Calculated properties

We ran transition-state theory on optB88-vdW//r²SCAN+rVV10 (no better than guessing on published processes) on the initial uptake of bis(2,4-dimethylpentadienyl)ruthenium with no inhibitor on amorphous Si3N4 film surface (4.3 NH2/nm² and 4.3 NH/nm²) against amorphous SiO2 film surface (4.1 OH/nm²) (precursor at 10 Pa) (remark: r2SCAN+rVV10 missed its lab check on sticking probabilities; first steps on ideal surfaces, not a film's selectivity; one patch of a glass that a learned potential made; the slab has a lower form; this approach missed its lab check on selectivity; uptake on Si3N4 may be too high; uptake on SiO2 is rough) and found that its log10 of the uptake rate ratio of Si3N4 to SiO2 at 250 °C is -2.0 and its log10 of the uptake rate ratio of Si3N4 to SiO2 at 350 °C is -2.2.